Computed values

[HSE06 on r2SCAN geometries] amorphous InGaZnO4 of low density (5.53 g/cm³), Ga atom (bonded to 4 O at 1.81 to 1.95 Å), defect-free, quenched sample 2 (remark: such values missed their lab check; a learned potential made the glass): NQCC C_Q for Ga-71 = 18.9 MHz
[transition-state theory on r2SCAN+rVV10] amorphous SiO₂ with 4.1 OH/nm², reaction O-H* + Ru(EtCp)2 → O-Ru(EtCp)* + EtCpH (Ru(EtCp)2 = bis(ethylcyclopentadienyl)ruthenium) at a full inhibitor layer of pivalic acid (bound by tBuCOOH + OH* → C5H9O2* + H2O; 2.8 per nm²), supercell area 1.45 nm², p_gas = 10 Pa (remark: not checked against measurements; one patch of a glass that a learned potential made; the slab has a lower form; with estimated vibrations): log10(net TOF / s⁻¹) at 150 °C, without competing reactions = -36.1, log10(net TOF / s⁻¹) at 250 °C, without competing reactions = -29.9, log10(net TOF / s⁻¹) at 350 °C, without competing reactions = -25.6